With DFT-HSE06, we obtain for monoclinic Sc₄InAlN₆ in Pm, monoclinic a calculated widest DOS gap near the Fermi level E_F of 1.982 eV and a calculated energy gap between occupied and unoccupied states of 1.982 eV.

Calculations on monoclinic InAl₃GaP₃As₂ in Cm, monoclinic with DFT-r2SCAN (remark: doubtful) yield an effective mass of electrons of 0.34 m_0.

With DFT-PBEsol, we obtain for In substituting for Au in Au in Fm-3m (1 in 27) (remark: doubtful) an energy of substitution of -0.79 eV.

With DFT-r2SCAN, we obtain for a neutral O interstitial in Ac2PH2Br in P-3m1 (24-atom cell) a largest atomic shift in the host crystal of 1.152 Å.